DFT results

hexagonal MoWTe4 (P-6m2) / LAK / hole eff. mass (directional harmonic avg.): 0.523 m0
hexagonal Ti3Ni3Si2Ge (P-6) / LDA / V/N: 12.7 A^3/atom
monoclinic Hf2TeSH2Br2 (Pm) / DD-RSH-CAM / calculated E_gap: 2.42 eV
BaSrAg2PSb (Imm2) / LDA / average DOS within approximately ±0.4 eV of the Fermi level: 0.139 states/eV per atom